* CdSn3O7 in P-1: r²SCAN D_calc 6.98 g/cm^3, energy relative to the most stable decomposition products 62 meV atom⁻¹, atomization energy per atom 4.50 eV atom⁻¹